Calculated properties

When monoclinic Sr3La2Sb4 (space group Pc) is calculated with DFT (r2SCAN), the cell volume per atom is 35.5 Å³ per atom. We ran r²SCAN+U on Sr3NiO4 (space group Immm) and found that its cell volume per atom is 14.9 Å³ per atom.